At the hybrid DFT (HSE06) level, $\mathrm{C_{O}}$ in monoclinic HfO$_{2}$ [No. 14] (charge -1, spin 1/2, on the O site with 4 Hf at a mean 2.20 Å, about C1 symmetry, nucleus: O with 4 Hf at 2.15 to 2.22 Å, 2.69 Å from the atom with the most spin) (remark: this charge is never the stable one) shows a ¹⁷O Fermi contact term of -9.82 MHz, an axial component of the ¹⁷O hyperfine tensor, (A∥ − A$_{iso}$)/2 of -4.79 MHz, an eQV_zz/h at the ¹⁷O nucleus of -0.74 MHz, an asymmetry of the EFG tensor of 0.30, an atomic spin population (Voronoi partitioning) of 0.030 electrons and a s-projected spin magnetization within the atom's PAW sphere of 0.001 electrons.
According to r²SCAN on HSE06 geometries, a vacancy of Si next to interstitial H in α-quartz SiO2 [P3221] (charge 0, spin 1/2, about C1 symmetry, nucleus: O with 1 O at 1.33 Å, part of the defect and with the most spin) (remark: in a test radical the isotropic part was over 25% off the all-electron value) has a ¹⁷O Fermi contact term of -85.9 MHz and an axial component of the ¹⁷O hyperfine tensor, (A∥ − A$_{iso}$)/2 of -121 MHz.
At the r²SCAN on HSE06 geometries level, the $\mathrm{N_{O}}$–$\mathrm{C_{Al}}$ pair in alpha-Al$_{2}$O$_{3}$ [No. 167] (charge +1, spin 1/2, about C1 symmetry, nucleus: O with 4 Al at 1.84 to 2.03 Å, 2.79 Å from the atom with the most spin) (remark: this charge is never the stable one; in a test radical the isotropic part was over 25% off the all-electron value) shows a ¹⁷O Fermi contact term of -4.63 MHz and an axial component of the ¹⁷O hyperfine tensor, (A∥ − A$_{iso}$)/2 of -4.15 MHz.
At the PBEsol on HSE06 geometries level, $\mathrm{As_{O}}$ in wurtzite ZnO (charge 0, spin 1/2, about Cs symmetry, nucleus: O with 4 Zn at 1.97 to 1.98 Å, 3.21 Å from the atom with the most spin) shows a ¹⁷O Fermi contact term of -23.7 MHz, an axial component of the ¹⁷O hyperfine tensor, (A∥ − A$_{iso}$)/2 of -10.5 MHz, an eQV_zz/h at the ¹⁷O nucleus of -0.91 MHz and an atomic spin population (Voronoi partitioning) of 0.070 electrons.
According to hybrid DFT (HSE06), Li on Zn's site next to a vacancy of O in InGaZnO4 [P2/m] (Ga and Zn ordered in rows, charge 0, spin 1/2, on the O site with 3 In and 1 Zn at a mean 2.12 Å, about Cs symmetry, nucleus: O with 1 Zn at 2.03 Å and 3 In at 2.13 to 2.19 Å, 3.94 Å from the atom with the most spin) (remark: this charge is never the stable one) has a ¹⁷O Fermi contact term of -80.5 MHz, an axial component of the ¹⁷O hyperfine tensor, (A∥ − A$_{iso}$)/2 of -11.2 MHz, an eQV_zz/h at the ¹⁷O nucleus of 1.36 MHz, an asymmetry of the EFG tensor of 0.16, an atomic spin population (Voronoi partitioning) of 0.075 electrons and a s-projected spin magnetization within the atom's PAW sphere of 0.009 electrons.